With r2SCAN+rVV10, we obtain for tetragonal (P42/nmc) Hf0.5Zr0.5O2 with Ba on 6.25% of the cation sites and compensating vacancies on 3.12% of the O sites (clamped to the polar phase's (111) plane at +2% biaxial strain, in its own lowest orientation, one quasi-random Hf15Zr15Ba2O62 cell) (remark: this method missed its lab check; the polar phase is strongly distorted; the tetragonal cell is distorted, and is tetragonal only on average) a ΔE relative to the polar Pca2_1 film of 13.0 meV per formula unit.
Calculations on antipolar o-ZrO2 (Pbca) (clamped to the polar phase's (101) plane at -2% biaxial strain, in its own lowest orientation) with r2SCAN (remark: not checked against measurements) yield a ΔE relative to the polar Pca2_1 film of -19.4 meV per formula unit.
Calculations on monoclinic (P21/c) Hf0.5Zr0.5O2 (clamped to the polar phase's (011) plane at -2% biaxial strain, in its own lowest orientation, one quasi-random Hf16Zr16O64 cell) with LDA (remark: not checked against measurements) yield a ΔE relative to the polar Pca2_1 film of -30.4 meV per formula unit.
Calculations on Hf0.5Zr0.5O2 in the tetragonal P42/nmc structure with Sr replacing 3.12% of the cations, charge-balanced by vacancies on 1.56% of the O sites (clamped to the polar phase's (111) plane at -1% biaxial strain, in its own lowest orientation, one quasi-random Zr16Hf15SrO63 cell) with HSE06 on r2SCAN+rVV10 geometries (remark: the same calculation in r2SCAN+rVV10 missed its lab check; the tetragonal cell is distorted, and is tetragonal only on average) yield a ΔE relative to the polar Pca2_1 film of 27.1 meV per formula unit.
Calculations on O-deficient, Y-doped monoclinic HfO2 (P21/c), 6.25% of cation sites holding Y and 1.56% of O sites empty for charge neutrality (clamped to the polar phase's (001) plane at -1% biaxial strain, in its own lowest orientation, one quasi-random Hf30Y2O63 cell) with LDA (remark: not checked against measurements) yield a ΔE relative to the polar Pca2_1 film of -27.9 meV per formula unit.
With r2SCAN, we obtain for non-polar orthorhombic (Pbcn) HfO2 with Ba on 6.25% of the cation sites and compensating vacancies on 3.12% of the O sites (clamped to the polar phase's (111) plane at +2% biaxial strain, in its own lowest orientation, one quasi-random Hf30Ba2O62 cell) (remark: not checked against measurements) a ΔE relative to the polar Pca2_1 film of 31.0 meV per formula unit.
With r2SCAN+rVV10, we obtain for polar orthorhombic (Pca21) HfO2 with Sc on 6.25% of the cation sites and compensating vacancies on 1.56% of the O sites (clamped to the polar phase's (111) plane at +3% biaxial strain, in its own lowest orientation, one quasi-random Hf30Sc2O63 cell) (remark: not checked against measurements) a ΔE relative to the polar Pca2_1 film of 0.0 meV per formula unit.
Calculations on antipolar orthorhombic Pbca Hf0.5Zr0.5O2 with a gallium cation fraction of 12.5% and a compensating oxygen-vacancy concentration of 3.12% of O sites (clamped to the polar phase's (001) plane at +2% biaxial strain, in its own lowest orientation, one quasi-random Hf14Zr14Ga4O62 cell) with r2SCAN+rVV10 (remark: not checked against measurements; the polar phase is strongly distorted) yield a ΔE relative to the polar Pca2_1 film of 30.1 meV per formula unit.
Calculations on polar orthorhombic (Pca21) Hf0.5Zr0.5O2 with Ba on 3.12% of the cation sites and compensating vacancies on 1.56% of the O sites (clamped to the polar phase's (001) plane at +2% biaxial strain, in its own lowest orientation, one quasi-random Zr16Hf15BaO63 cell) with r2SCAN+rVV10 (remark: not checked against measurements) yield a ΔE relative to the polar Pca2_1 film of -16.1 meV per formula unit.
With PBEsol, we obtain for AFE Pbca Hf0.5Zr0.5O2 containing substitutional N (3.12% of anion sites) and compensating O vacancies (1.56% of O sites) (clamped to the polar phase's (111) plane at -2% biaxial strain, in its own lowest orientation, one quasi-random Hf16Zr16O61N2 cell) (remark: not checked against measurements) a ΔE relative to the polar Pca2_1 film of -12.5 meV per formula unit.
Calculations on non-polar orthorhombic HfO2 (space group Pbcn) doped with 6.25 cat.% Sn (clamped to the polar phase's (001) plane at -2% biaxial strain, in its own lowest orientation, one quasi-random Hf30Sn2O64 cell) with HSE06 on r2SCAN+rVV10 geometries (remark: not checked against measurements) yield a ΔE relative to the polar Pca2_1 film of -72.2 meV per formula unit.
Calculations on antipolar orthorhombic (Pbca) HfO2 with Er on 6.25% of the cation sites and compensating vacancies on 1.56% of the O sites (clamped to the polar phase's (111) plane at -2% biaxial strain, in its own lowest orientation, one quasi-random Hf30Er2O63 cell) with r2SCAN+rVV10 (remark: not checked against measurements) yield a ΔE relative to the polar Pca2_1 film of -17.8 meV per formula unit.